DFT results

Pb₄CdS₅ [Immm], (0 1 0) facet, 11.7 Å film by DFT-LDA (remark: doubtful: it includes the strain energy of another functional's geometry) → specific surface energy 0.36 J/m²
CaMgP [I4/mmm], (1 0 0) facet, 4.1 Å film by MACE-MPA-0 (machine-learned potential) → specific surface energy 0.68 J/m²
Mg₃PtAl₃Ge₂ [P6̄2m], (101̄0) facet, 17.5 Å film by DFT-LDA (remark: doubtful: it includes the strain energy of another functional's geometry) → specific surface energy 1.05 J/m²
Sr₂Ni₃ [Immm], (1 0 0) facet, 6.3 Å film by DFT (r2SCAN) → specific surface energy 0.91 J/m²
V₃W₃Mo [P1̄], (0 0 1) facet, 12.1 Å film by r²SCAN+SOC (remark: doubtful: it includes the strain energy of another functional's geometry) → specific surface energy 3.77 J/m²
Ta5Nb2Co6 [R-3m], (10-11) surface, 12.6 Å film by MACE-MPA-0 (machine-learned potential) → specific surface energy 2.67 J/m²
YbPtGe [Pnma], (001) surface, 3.7 Å film by hybrid DFT (HSE06) (remark: doubtful: it includes the strain energy of another functional's geometry) → specific surface energy 0.98 J/m²
ordered Mg₀.₅Zn₀.₅Hf₀.₅Zr₀.₅ [P4mm], (1 1 0) facet, 10.9 Å film by DFT (PBEsol) → specific surface energy 1.58 J/m²